Computed values

rVV10 gives Sb4Se3 (R-3m) (at 3 GPa) a lowest zone-center optical phonon frequency (negative if imaginary) of 39.18 cm^-1. PET-OMat-S (machine-learned potential) gives rhombohedral gallium (R$\bar{3}$m) (pressure: 3 GPa) a lowest zone-center optical phonon frequency (negative if imaginary) of 51.30 cm^-1. DFT (PBEsol) predicts that L12-ordered Ni$_{3}$Co (under biaxial strain of +1.6% in the (001) plane) has a lowest zone-center optical phonon frequency (negative if imaginary) of 190.3 cm^-1. vdW-DF3-opt2 gives AlB2-type niobium diboride (P6/mmm) a lowest zone-center optical phonon frequency (negative if imaginary) of 421.7 cm^-1. PBE0-1/3 gives orthorhombic cadmium zinc telluride Cd$_{3}$ZnTe$_{4}$ (Amm2) (-1.5% uniaxial strain parallel to [100]) a lowest zone-center optical phonon frequency (negative if imaginary) of 31.87 cm^-1. DFT (PBEsol) predicts that trigonal zirconium titanium nickel silicide ZrTi$_{2}$Ni$_{3}$Si$_{3}$ (P3m1) (+3% equibiaxial strain in (0001), other strain components zero) has a lowest zone-center optical phonon frequency (negative if imaginary) of 111.9 cm^-1. r2SCAN meta-GGA gives orthorhombic TiFe$_{2}$Co$_{2}$Au intermetallic (Imm2) (under biaxial strain of +2% in the (001) plane) (remark: doubtful) a lowest zone-center optical phonon frequency (negative if imaginary) of 106.4 cm^-1. DFT-LDA gives rock salt lead selenide (under biaxial strain of -1.2% in the (110) plane) a lowest zone-center optical phonon frequency (negative if imaginary) of 54.23 cm^-1. r2SCAN meta-GGA gives trigonal lanthanum titanium tantalum oxide LaTiTaO$_{6}$ (P$\bar{3}$1c) (+1% equibiaxial strain in (0001), other strain components zero) a lowest zone-center optical phonon frequency (negative if imaginary) of -32.85 cm^-1, a mean high-frequency relative permittivity of 4.543, a mean long-wavelength refractive index of 2.131 and a n$_{e}$ − n$_{o}$ of -0.224. r2SCAN meta-GGA predicts that rhombohedral barium calcium germanide BaCa$_{3}$Ge$_{8}$ (R32) (-3% uniaxial strain parallel to [0001]) has a lowest zone-center optical phonon frequency (negative if imaginary) of -48.67 cm^-1. MEAM (force field) predicts that Fe7Al2 (P-3m1) (at 3 GPa) has a lowest zone-center optical phonon frequency (negative if imaginary) of 108.5 cm^-1. DFT (PBEsol) gives trigonal yttrium scandium indium nitride YScInN$_{3}$ (P3m1) a lowest zone-center optical phonon frequency (negative if imaginary) of 104.7 cm^-1, a mean high-frequency relative permittivity of 9.399, an orientation-averaged phonon thermal conductivity at 300 K of 8.964 W/(m·K), a phonon thermal conductivity perpendicular to the c-axis at 300 K of 9.970 W/(m·K), a c-axis lattice thermal conductivity at 300 K of 6.952 W/(m·K) and an average lattice thermal conductivity of the isotopically pure crystal at 300 K of 8.969 W/(m·K). DFT (PBEsol) gives tetragonal Ga2 S2 Se1 (I4$_{1}$md) a lowest zone-center optical phonon frequency (negative if imaginary) of 51.98 cm^-1, an orientation-averaged phonon thermal conductivity at 300 K of 2.876 W/(m·K), a phonon thermal conductivity perpendicular to the c-axis at 300 K of 2.937 W/(m·K), a c-axis lattice thermal conductivity at 300 K of 2.756 W/(m·K) and an average lattice thermal conductivity of the isotopically pure crystal at 300 K of 2.908 W/(m·K). DFT (PBEsol) predicts that tetragonal magnesium selenide (P4$_{2}$/mnm) has a lowest zone-center optical phonon frequency (negative if imaginary) of 22.35 cm^-1, an orientation-averaged phonon thermal conductivity at 300 K of 6.540 W/(m·K), a phonon thermal conductivity perpendicular to the c-axis at 300 K of 5.954 W/(m·K), a c-axis lattice thermal conductivity at 300 K of 7.710 W/(m·K) and an average lattice thermal conductivity of the isotopically pure crystal at 300 K of 6.752 W/(m·K). DFT (PBEsol) predicts that orthorhombic Au$_{2}$AgCu intermetallic (Immm) has a lowest zone-center optical phonon frequency (negative if imaginary) of 82.78 cm^-1, an electron-phonon coupling constant λ of 0.171 and an electronic mean free path at T = 300 K of 35.30 nm. r2SCAN meta-GGA predicts that tetragonal Al3 N2 P1 (I$\bar{4}$m2) (at the lattice parameters of Ga$_{3}$N$_{2}$P) has a lowest zone-center optical phonon frequency (negative if imaginary) of 191.1 cm^-1. SOGGA gives trigonal rubidium lithium platinum fluoride RbLiPtF$_{6}$ (P312) a lowest zone-center optical phonon frequency (negative if imaginary) of 62.52 cm^-1. r2SCAN meta-GGA gives rhombohedral Al2 As1 In3 Sb4 (R3m) a lowest zone-center optical phonon frequency (negative if imaginary) of 29.12 cm^-1. r2SCAN meta-GGA gives trigonal lithium thallium zirconium fluoride LiTlZrF$_{6}$ (P312) a lowest zone-center optical phonon frequency (negative if imaginary) of 49.16 cm^-1, a mean high-frequency relative permittivity of 2.297, a mean long-wavelength refractive index of 1.516 and a n$_{e}$ − n$_{o}$ of 0.023. PET-OMAD-S (machine-learned potential) predicts that tetragonal Ga1 Na1 O4 Si1 (I$\bar{4}$) has a lowest zone-center optical phonon frequency (negative if imaginary) of 123.5 cm^-1. DFT-LDA gives NaS2F2 (C2/m) a lowest zone-center optical phonon frequency (negative if imaginary) of 74.41 cm^-1. HSE06 hybrid DFT predicts that cubic Fe$_{2}$CoPb intermetallic (F$\bar{4}$3m) (remark: doubtful: the run may have ended in a false, metastable or unconverged electronic or spin state) has a lowest zone-center optical phonon frequency (negative if imaginary) of -201.3 cm^-1. HSE06 hybrid DFT gives orthorhombic scandium hafnium telluride Sc$_{2}$HfTe$_{4}$ (Cmmm) a lowest zone-center optical phonon frequency (negative if imaginary) of 23.29 cm^-1. DFT (PBEsol) gives tetragonal zirconium tin copper nitride ZrSn$_{2}$CuN (P4/mmm) a lowest zone-center optical phonon frequency (negative if imaginary) of -215.0 cm^-1. r2SCAN meta-GGA predicts that monoclinic Cl1 N2 Sr2 (C2/c) (at the lattice parameters of Ba$_{2}$N$_{2}$Cl) has a lowest zone-center optical phonon frequency (negative if imaginary) of 10.51 cm^-1. HSE06 hybrid DFT gives cubic Au$_{7}$Sn intermetallic (Fm$\bar{3}$m) a lowest zone-center optical phonon frequency (negative if imaginary) of 35.01 cm^-1. r2SCAN meta-GGA predicts that tetragonal indium aluminum phosphide In$_{3}$AlP$_{4}$ (I$\bar{4}$2m) (under biaxial strain of -2.4% in the (100) plane) has a lowest zone-center optical phonon frequency (negative if imaginary) of 75.42 cm^-1, a mean high-frequency relative permittivity of 8.855 and a mean long-wavelength refractive index of 2.976. DFT (PBEsol) gives orthorhombic hafnium zirconium carbide HfZr$_{2}$C (Cmmm) a lowest zone-center optical phonon frequency (negative if imaginary) of 112.4 cm^-1. rev-vdW-DF2 predicts that LiScNiSi (F-43m) (-1.2% biaxial strain in the (001) plane) has a lowest zone-center optical phonon frequency (negative if imaginary) of 213.9 cm^-1. r2SCAN meta-GGA predicts that orthorhombic Cs2 Ge1 P2 (Ibam) (under biaxial strain of -2.4% in the (100) plane) has a lowest zone-center optical phonon frequency (negative if imaginary) of 41.08 cm^-1. MACE-MPA-0 (machine-learned potential) predicts that cubic MgAuPdZn intermetallic (F$\bar{4}$3m) has a lowest zone-center optical phonon frequency (negative if imaginary) of 87.67 cm^-1. r²SCAN+D3(BJ) gives TaPtSe3Te (Cm) (-2.4% biaxial strain in the (100) plane) a lowest zone-center optical phonon frequency (negative if imaginary) of 72.93 cm^-1.